Calculated properties

optB88-vdW on rev-vdW-DF2 geometries predicts that an ordered monolayer of the aminosilane C16H21NSi (O-H* + R-SiMe2(NMe2) → O-SiMe2R* + HNMe2, R = biphenyl-4-yl) on 4H-SiC(0001) with one OH on every top-layer Si atom (2.04 molecules per nm², 1 per cell) (remark: not checked against measurements; on the hexagonally stacked one of this polytype's two terraces; the reference surface relaxed to a lower form) has a reaction energy per molecule (from the uncoated surface and the gas, negative if favourable) of -1.07 eV.
HSE06-D3(BJ)//r²SCAN+rVV10 gives the etch step (*O)SnF3 + HF(g) → *OH + SnF4(g) (HF breaking the last Sn-O back bond; once the site has reacted with 2 HF; Sn in place of the reacting Si atom; the site also has a dative bond to *OH) on α-cristobalite SiO2(101) with 4.9 single silanols per nm² (1.63 nm² cell) (remark: r2SCAN+rVV10 missed its lab check on barriers) an activation barrier (from the adsorbed state) of 0.98 eV, a transition-state energy (relative to the separated reactants) of 0.34 eV, a reverse barrier (from the adsorbed products) of 0.35 eV and an overall barrier (largest rise from any state to a later one, desorption included) of 1.68 eV.
ωB97X-D3(BJ) gives the transition state of the gas-phase oxidative addition Pt(acac)2 + N2H4 → Pt(acac)2(NH2)2 (singlet path; acac: acetylacetonate) (remark: spin-contaminated) a magnitude of the imaginary frequency of 626 cm-1, a total Hirshfeld charge on the first reactant's atoms of -0.04 e and a magnitude of the net spin population on the first reactant's atoms of 0.31.
r²SCAN+rVV10 predicts that the etch step *Al + *NH2 + HCl(g) → *Al-Cl + NH3(g) (HCl turning NH2 into NH3; once the site has reacted with 1 HCl) on (101̄0)-oriented AlN with one Al–OH bond per surface Al and one N–H bond per surface N (0.93 nm² cell) (remark: the surface is metastable, as it has a lower form) has a zero-point correction to the adsorption energy before reaction of 0.04 eV.
DD-PBE0 on HSE06 geometries predicts that a vacancy of P next to interstitial H in zinc-blende InP (F-43m) (charge +1, spin 1/2, about Cs symmetry, nucleus: P with 4 In at 2.56 Å, 6.54 Å from the atom with the most spin) (remark: this charge is never the stable one) has a net spin on the atom (in its Voronoi cell) of 0.014 electrons.
ωB97M-V/C-PCM//B3LYP-D4 gives Si-N bond scission by aqueous H₃PO₄ in SiF₃-NHSi(NH₂)₃ (a model cluster for Si3N4) (3 further explicit waters, etchant at 1 mol/L, associative path) (remark: this method missed its lab check) a Gibbs energy of the product complex relative to the separated reactants (25 °C) of -47.7 kJ/mol.
ωB97X-D3(BJ) gives a reaction intermediate of TaBr₅ + BCl₃ → TaBr₄Cl + BBrCl₂ (ligand exchange, gas phase) (singlet, with both the old and the new bonds) a B-Br distance (bond that the reaction forms) of 2.13 Å and a B-Br Mayer bond order (bond that the reaction forms) of 0.77.
harmonic transition-state theory on optB88-vdW//rev-vdW-DF2 predicts that the reaction Al(CH3)Cl2* → AlCl2* + CH3* on Co(0001) (remark: the same calculation in rev-vdW-DF2 missed its lab check on barriers; a bond is so stretched that an adsorbate may be little more than its pieces; the barrier may be far too high, as the path may not begin at the reactant's lowest pose; no saddle, as the path falls straight to the products) has a log10 of the forward rate constant in s⁻¹ (200 °C) of 8.1, a log10 of the forward rate constant in s⁻¹ (300 °C) of 8.7 and a log10 of the forward rate constant in s⁻¹ (400 °C) of 9.2.
DFT-r2SCAN predicts that an O atom (bonded to 3 In and 1 Ga; 2.39 Å from the defect) at an O vacancy (charge +2; the missing O was bonded to 2 In and 1 Ga; nearest metals Ga at 1.9 Å, In at 2.5 Å, In at 2.8 Å, In at 3.2 Å and In at 3.6 Å) in amorphous InGaO_x (In/Ga = 2/1) (remark: not checked against measurements; a learned potential made the glass; includes a lasting rearrangement of the glass; without the cell's charged background, about 0.2 eV higher per unit of positive charge; with the core hole its sign may differ) has an initial-state O 1s binding-energy shift (relative to its element's mean in the defect-free film) of 0.48 eV and an initial-state O 1s binding-energy shift (relative to the same atom without the defect) of 0.31 eV.
rev-vdW-DF2 gives a single Ga adatom on clean RuAl(110) a distance to the nearest Ru atom (at its lowest site) of 2.46 Å, a height above the clean surface's outermost atom (at its lowest site) of 1.92 Å, a Bader charge (at its lowest site) of 0.20 e and a magnitude of its Hirshfeld spin moment (at its lowest site) of 0.00 μB.
r²SCAN on r²SCAN+rVV10 geometries predicts that a surface Ti atom (bonded to 5 N, and to F of the adsorbate; level with the adsorbate-free surface's top heavy atom; one of 4 alike) beside intact adsorbed TiF4 on bare TiN(100) (coverage 0.86 per nm²) has a Bader charge of Ti (ground state) of 1.87 e and a Bader charge of Ti (with the core hole, counting its charge) of 1.50 e.
DFT-r2SCAN gives an O atom (bonded to 3 In; to 3 In and 1 Zn without the defect; 2.70 Å from the defect) at an O vacancy holding two H (charge +2; as one H on metal and a hydroxyl; the missing O was bonded to 4 In; nearest metals In at 2.1 Å, In at 2.3 Å, In at 2.3 Å, In at 2.6 Å and Ga at 3.5 Å) in a-InGaZnO (In:Ga:Zn = 3:1:2) (remark: not checked against measurements; a learned potential made the glass; without the cell's charged background, about 0.2 eV higher per unit of positive charge; with the core hole its sign may differ) an initial-state O 1s binding-energy shift (relative to its element's mean in the defect-free film) of -0.48 eV and an initial-state O 1s binding-energy shift (relative to the same atom without the defect) of -0.33 eV.
transition-state theory on r²SCAN+rVV10 predicts that the reaction NH3(g) → NH2* + H* (dissociative adsorption; NH2 goes to the Ga atom and H to the N atom) at two bonded surface atoms (bare Ga and bare N) on clean (101̄0) face of GaN in which one silicon atom occupies the nearest like surface site sharing no bond with the reaction site (1.32 nm² cell) (remark: this method missed its lab check on barriers; the adsorbed state is at another site) has a log10 of the rate constant of crossing the barrier in s⁻¹ (from the adsorbed state, 700 °C) of 8.2, a log10 of the rate constant of crossing the barrier in s⁻¹ (from the adsorbed state, 900 °C) of 9.1 and a log10 of the rate constant of crossing the barrier in s⁻¹ (from the adsorbed state, 1100 °C) of 9.8.
r²SCAN+rVV10 + SOC gives Sb_S defect in a free-standing GaS monolayer (remark: such values missed their lab check) a transition level above valence band (+1/0) of -0.11 eV, a transition level below conduction band (+1/0) of 2.91 eV, a transition level relative to the vacuum level (+1/0) of -6.60 eV, a transition level above valence band (0/-1) of 1.01 eV, a transition level below conduction band (0/-1) of 1.80 eV and a transition level relative to the vacuum level (0/-1) of -5.48 eV.
HSE06 on r²SCAN+rVV10 geometries predicts that wurtzite AlN co-doped with In (4.17% of cation sites) and Lu (4.17% of cation sites) (stress-free, one quasi-random Al44In2Lu2N48 cell) (remark: this method missed its lab check) has a calculated band gap (counting any defect levels) of 5.00 eV.
r²SCAN+rVV10 gives Ni on Cd's site in wurtzite CdSe (P63mc) a Bader charge of the Ni atom (defect charge +1) of 0.73 e and a Bader charge of the Ni atom (defect charge 0) of 0.74 e.
rev-vdW-DF2 gives Al(C₂H₅)₃ adsorbed on Br-precovered (5.7 nm⁻²) Al-terminated Al₃Ta(110) (1.4 nm² cell) (remark: this method missed its lab check on clean surfaces; an adsorbed state may be short-lived) an adsorption energy (negative if bound) of -1.23 eV.
RPBE//r²SCAN+rVV10 predicts that the reaction C2H4(g) → C2H4* (addition to dangling bonds; one C atom bonds to the bare site) at a bare C atom on otherwise H-covered diamond(110) (a neighbouring C bears H, 1.07 nm² cell) (remark: r2SCAN+rVV10 missed its lab check on barriers) has an activation barrier (from the adsorbed state) of 0.93 eV, a transition-state energy (relative to the separated reactants) of 1.06 eV, a reverse barrier of 0.19 eV and an overall barrier (largest rise from any state to a later one) of 1.06 eV.
r²SCAN on r²SCAN+rVV10 geometries gives an Al atom (bonded to O and 2 C, and to F of the surface) of intact adsorbed AlMe2(OiPr) on fluorinated monoclinic HfO2(-111), with 18.3 F per nm² (coverage 0.76 per nm²) (remark: the surface is metastable, as it has a lower form; a bond of the surface opens) a Bader charge of Al (ground state) of 2.35 e, a Bader charge of Al (with the core hole, counting its charge) of 2.54 e and an adsorbate's gain of Bader electrons with the core hole (which overstates the charge transfer) of 0.15.
LAK with a full core hole on r²SCAN geometries predicts that an O atom (of a hydroxyl; neighbours Ga at 1.88 Å (which has 4 O), Zn at 2.00 Å (5 O); H at 0.966 Å; 0.97 Å from the defect) at interstitial H (charge +1; as a hydroxyl; nearest metals Ga at 2.4 Å, Zn at 2.4 Å, Ga at 3.0 Å, Zn at 3.1 Å and Zn at 3.5 Å) in amorphous GaZnO_x (Ga/Zn = 1/1) (remark: such values missed their lab check; a learned potential made the glass) has a shift of the onset of the O K-edge absorption (relative to the same atom without the defect) of 0.49 eV and a shift of the centroid of the O K-edge absorption (relative to the same atom without the defect) of 0.66 eV.
DFT-r2SCAN predicts that a Ga atom (bonded to 5 O; 2.53 Å from the defect) at interstitial H (charge +1; as a hydroxyl; nearest metals Zn at 2.3 Å, Zn at 2.4 Å, Ga at 2.4 Å, Ga at 2.5 Å and In at 3.0 Å) in a-InGaZnO (In:Ga:Zn = 2:3:1) (remark: such values missed their lab check; a learned potential made the glass) has a quadrupole coupling C_Q of ⁷¹Ga of 21.4 MHz and a field-gradient asymmetry η of 0.74.
r²SCAN+rVV10 on rescaled rev-vdW-DF2 geometries predicts that stepped Rh(211) carrying a layer of H atoms (15.5 H atoms/nm²) (remark: the same calculation in rev-vdW-DF2 missed its lab check on pure metals; the slab may have a lower magnetic state) has a mean adsorption energy per H atom (H taken from gaseous ½ H2, negative if exothermic) of -0.57 eV.
RPBE on r²SCAN geometries predicts that vacancy-mediated migration of Na in cubic Ni₃Si (Pm3̄m) (on Ni's site, paired with a vacancy of Ni) (remark: not checked against measurements; an upper bound; activation energies built on it missed their lab check) has a migration barrier (in all three dimensions) of 1.20 eV and a top of the highest hop in which the guest moves (above the lowest guest-vacancy pair) of 1.14 eV.
ωB97X-D3(BJ) predicts that the transition state of the gas-phase protolysis RuO(OH)F3 + H2O → RuO(OH)2F2 + HF (singlet path) has a Ru-F distance (breaking bond) of 2.17 Å, a Ru-F Mayer bond order (breaking bond) of 0.41, a H-O distance (breaking bond) of 1.18 Å, a H-O Mayer bond order (breaking bond) of 0.52, a Ru-O distance (forming bond) of 2.04 Å and a Ru-O Mayer bond order (forming bond) of 0.67.